crystal  symmetry  case  functional  result
Ti₄CN₂O  P2/m, no. 10  -  DFT (PBEsol)  density of states N(E) averaged over approximately EF ± 0.2 eV 0.366 states/eV per atom; modulus of rigidity (Hill average) 179.8 GPa; aggregate Young's modulus Y (VRH) 442.1 GPa; Poisson's ratio (Voigt–Reuss–Hill average) 0.229; longitudinal sound velocity vl (polycrystalline) 9.736 km/s; vt (polycrystal) 5.770 km/s
TiRh7  Fm-3m  +2% biaxial strain in the (001) plane  DFT (PBEsol)  density of states N(E) averaged over approximately EF ± 0.2 eV 0.905 states/eV per atom; strain-induced change in total energy 14.34 meV per atom; average in-plane normal stress (+ tensile, − compressive) 8.129 GPa